{"formula": "Ba2Cu", "sg": "Amm2", "xc": "MS-B86bl", "D(E) averaged from about 0.2 eV below to about 0.2 eV above EF [states/eV per atom]": 0.874, "mean Fermi speed [10⁵ m/s]": 3.315}
{"formula": "CdZnPb2As4", "sg": "I-4", "xc": "MS0", "D(E) averaged from about 0.2 eV below to about 0.2 eV above EF [states/eV per atom]": 0.051}
{"formula": "Zr2Si", "sg": "P-62m", "xc": "OFR2", "D(E) averaged from about 0.2 eV below to about 0.2 eV above EF [states/eV per atom]": 0.726}
{"formula": "VPtGe", "sg": "P21/m", "case": "+4.5% biaxial strain in the (100) plane", "xc": "PBEsol", "D(E) averaged from about 0.2 eV below to about 0.2 eV above EF [states/eV per atom]": 0.598, "E(ε) − E(0) [meV/atom]": 40.76, "direction-averaged in-plane stress σip (positive for tension) [GPa]": 9.003}
{"formula": "NbCo5", "sg": "Cmmm", "case": "cell parameters taken from NbIr5", "xc": "HSE06", "remark": "doubtful: the cell isn't fully relaxed", "D(E) averaged from about 0.2 eV below to about 0.2 eV above EF [states/eV per atom]": 0.440, "near-EF spin polarization [%]": -22.59, "maximum atom-resolved spin moment [μB]": 2.214}
{"formula": "Cr6N", "sg": "P-31m", "xc": "BLYP", "D(E) averaged from about 0.2 eV below to about 0.2 eV above EF [states/eV per atom]": 1.260}
{"formula": "MoSi2-type Au2Al", "case": "-0.8% uniaxial deformation along [110]", "xc": "PBEsol", "D(E) averaged from about 0.2 eV below to about 0.2 eV above EF [states/eV per atom]": 0.236, "mean Fermi speed [10⁵ m/s]": 11.55, "E(ε) − E(0) [meV/atom]": 0.381, "stress along the uniaxial loading direction (positive for tension) [GPa]": -0.938}
{"formula": "SnSiGe2", "sg": "R3m", "xc": "AM05", "D(E) averaged from about 0.2 eV below to about 0.2 eV above EF [states/eV per atom]": 0.042}
{"formula": "Al4NP2Bi", "sg": "P-4m2", "case": "on the lattice of Al4NP2Sb", "xc": "r2SCAN", "D(E) averaged from about 0.2 eV below to about 0.2 eV above EF [states/eV per atom]": 0.063}
{"formula": "AuGaSSe", "sg": "R3m", "xc": "r2SCAN+D3(BJ)", "D(E) averaged from about 0.2 eV below to about 0.2 eV above EF [states/eV per atom]": 0.433}
{"formula": "Co3Si", "sg": "P63/mmc", "xc": "MS-B86bl", "D(E) averaged from about 0.2 eV below to about 0.2 eV above EF [states/eV per atom]": 0.805}
{"formula": "Ti4RuPd", "sg": "P4/mmm", "case": "(001) in-plane biaxial strain of -3%", "xc": "MS-PBEl", "remark": "doubtful: the average over energy may be far from the value at the Fermi level itself, and can even change the other way", "D(E) averaged from about 0.2 eV below to about 0.2 eV above EF [states/eV per atom]": 0.759}
{"formula": "NiMoO3", "sg": "R-3", "case": "(0001) in-plane biaxial strain of -2%", "xc": "r2SCAN+rVV10", "D(E) averaged from about 0.2 eV below to about 0.2 eV above EF [states/eV per atom]": 0.269, "near-EF spin polarization [%]": 78.09, "maximum atom-resolved spin moment [μB]": 1.460, "E(ε) − E(0) [meV/atom]": 8.511, "direction-averaged in-plane stress σip (positive for tension) [GPa]": -7.067}
{"formula": "LaFe2Ge2", "sg": "I4/mmm", "case": "+1.6% uniaxial strain along [100], other dimensions held", "xc": "TASK", "D(E) averaged from about 0.2 eV below to about 0.2 eV above EF [states/eV per atom]": 0.631}
{"formula": "RuIrNiAl3", "sg": "P3m1", "xc": "r2SCAN", "D(E) averaged from about 0.2 eV below to about 0.2 eV above EF [states/eV per atom]": 0.424, "ħω_p (directional average) [eV]": 4.563, "in-plane Drude plasma frequency [eV]": 4.540, "Drude ħω_p (c-axis component) [eV]": 4.607, "⟨ρλ⟩ (orientational average) [10⁻¹⁶ Ω m²]": 14.36, "ρ0λ within the basal plane [10⁻¹⁶ Ω m²]": 14.01}
{"formula": "VS2", "sg": "R-3m", "case": "+1.6% biaxial strain in the (0001) plane, other dimensions held", "xc": "r2SCAN+rVV10", "D(E) averaged from about 0.2 eV below to about 0.2 eV above EF [states/eV per atom]": 0.333, "mean Fermi speed [10⁵ m/s]": 2.110, "near-EF spin polarization [%]": 34.09, "maximum atom-resolved spin moment [μB]": 1.068}
{"formula": "AgSn2", "sg": "R-3m", "xc": "r2SCAN", "D(E) averaged from about 0.2 eV below to about 0.2 eV above EF [states/eV per atom]": 0.389, "mean Fermi speed [10⁵ m/s]": 10.60}
{"formula": "Cu6AlGe", "sg": "P-6m2", "xc": "r2SCAN", "D(E) averaged from about 0.2 eV below to about 0.2 eV above EF [states/eV per atom]": 0.308}
{"formula": "MoPtAl2", "sg": "P4/mmm", "case": "(001) in-plane biaxial strain of -3%", "xc": "HSEsol+SOC", "D(E) averaged from about 0.2 eV below to about 0.2 eV above EF [states/eV per atom]": 0.311, "mean Fermi speed [10⁵ m/s]": 3.999, "E(ε) − E(0) [meV/atom]": 31.26, "direction-averaged in-plane stress σip (positive for tension) [GPa]": -11.78}
{"formula": "CaLaNiCu", "sg": "Amm2", "case": "-1.5% uniaxial deformation along [001]", "xc": "HSEsol", "D(E) averaged from about 0.2 eV below to about 0.2 eV above EF [states/eV per atom]": 0.572, "mean Fermi speed [10⁵ m/s]": 4.173, "E(ε) − E(0) [meV/atom]": 0.418, "stress along the uniaxial loading direction (positive for tension) [GPa]": -0.491}
{"formula": "Zr3NiO", "sg": "Cmcm", "xc": "r2SCAN+rVV10", "D(E) averaged from about 0.2 eV below to about 0.2 eV above EF [states/eV per atom]": 0.653}
{"formula": "MgMoRu2", "sg": "P4/mmm", "xc": "PBEsol+SOC", "D(E) averaged from about 0.2 eV below to about 0.2 eV above EF [states/eV per atom]": 0.523, "mean Fermi speed [10⁵ m/s]": 3.741}
{"formula": "BaCrNiAs2", "sg": "I-4m2", "xc": "LDA", "D(E) averaged from about 0.2 eV below to about 0.2 eV above EF [states/eV per atom]": 0.600, "near-EF spin polarization [%]": 59.43, "maximum atom-resolved spin moment [μB]": 2.052}
{"formula": "W3V", "sg": "Cmcm", "case": "cell parameters taken from Nb3V", "xc": "r2SCAN", "D(E) averaged from about 0.2 eV below to about 0.2 eV above EF [states/eV per atom]": 0.410}